Computed values

PET-OMAD-S (machine-learned potential) run on La5YAs6 in C2/m, no. 12, (010) surface plane, 12.8 Å film finished: surface energy σ = 0.9 J/m^2
PET-OMat-S (machine-learned potential) run on Y6CSe3S2 in C2/m, no. 12, (010) surface plane, 5.8 Å film finished: surface energy σ = 0.8 J/m^2
HSE06 hybrid DFT run on Zr2MoGe2 in P4/mbm, no. 127, (100) surface plane, 6.8 Å film (remark: doubtful: it includes the strain energy of another functional's geometry) finished: surface energy σ = 2.5 J/m^2
HSE06 hybrid DFT run on Fe2Co2Ge in R-3m, no. 166, (0001) surface plane, 8.2 Å film (remark: doubtful: it includes the strain energy of another functional's geometry) finished: surface energy σ = 2.4 J/m^2
r²SCAN+rVV10 run on Cr8Rh in I4/mmm, no. 139, (101) surface plane, 5.4 Å film finished: surface energy σ = 3.7 J/m^2
HSE06 hybrid DFT run on LaSeO3F in P21/m, no. 11, (010) surface plane, 14.7 Å film (remark: doubtful: the cells may differ in a second way, such as a distortion that only some of them made, so their differences needn't come from the stated change) finished: surface energy σ = 0.4 J/m^2
rigid-ion Morse (force field) run on MgZn2O3 in Pmn21, (010) surface, 9.6 Å film finished: surface energy σ = 1.3 J/m^2
PET-OMat-S (machine-learned potential) run on Ag2SnTe3 in Cmc21, (110) surface, 13.5 Å film finished: surface energy σ = 0.2 J/m^2
DFT (PBEsol) run on TiSn2 in Fddd, no. 70, (010) surface plane, 9.7 Å film finished: surface energy σ = 1.1 J/m^2
MS1 run on LaAl3O6 in C2/c, no. 15, (001) surface plane, 8.2 Å film (remark: doubtful: it includes the strain energy of another functional's geometry) finished: surface energy σ = 1.6 J/m^2
r2SCAN meta-GGA run on TiPt2 in Immm, (010) surface, 9.4 Å film finished: surface energy σ = 2.7 J/m^2
MACE-MPA-0 (machine-learned potential) run on MgMnRhPt in F-43m, no. 216, (110) surface plane, 6.5 Å film finished: surface energy σ = 1.5 J/m^2